DFT results

barium zinc diphosphate (P1̄, triclinic)
functional: WC
calculated largest energy gap near the Fermi level: 4.609 eV
calculated energy of the lowest unoccupied state relative to the highest occupied state: 4.609 eV

Pd₆BaSi₄ (P6̄m2, hexagonal), neutral antisite Si on the Pd sublattice (11-fold site), 33-atom cell
functional: MS1
DOS near EF (about ±0.4 eV): 0.403 states/eV per atom